Computed values

MACE-MPA-0 (machine-learned potential) run on Au2CuSi in P4/mmm, #123 (remark: without LO-TO splitting) finished: top optical phonon = 162 cm⁻¹
WC run on Mg2PtAg in P4/mmm, #123 finished: lowest optical phonon at the zone centre (negative if imaginary) = 94.99 cm⁻¹
DFT (PBEsol) run on SrNiRuGe2 in I-4m2, #119, -3% biaxial strain in the (001) plane (remark: without LO-TO splitting) finished: top optical phonon = 303 cm⁻¹
r2SCAN+SOC run on ordered ThNI0.75Br0.25 in I4mm, #107 finished: computed smallest direct gap = 3.036 eV
OFR2 run on SrLaAg2Sb2 in P-3m1, #164, on the lattice of SrLaPd2Sb2 finished: computed band gap = 0.00 eV
DFT (PBEsol) run on Lu2Sc2N2O3 in Cm, #8 finished: static permittivity = 21.2
DFT-LDA run on Ti3Fe2Zn in P4/mmm, #123 finished: energy of formation = -0.44 eV per atom
OFR2 run on Al4N3P in P3m1, #156, at 3 GPa finished: density of states within about 0.2 eV of the Fermi level = 0.046 states/eV per atom
DFT-LDA run on PbBrI in R-3m, #166 finished: computed smallest direct gap = 1.771 eV
hybrid DFT (HSE06) run on B3N2As in P3m1, #156 finished: density of states within about 0.2 eV of the Fermi level = 0.055 states/eV per atom
DFT (r2SCAN) run on TaIrPtAl in R3m, #160 (remark: doubtful: it relaxed to a cell whose proportions differ from the given one's by over 8%) finished: computed band gap = 0.00 eV
DFT-LDA run on LaBiGa2O6 in R3, #146 finished: energy of formation = -2.50 eV per atom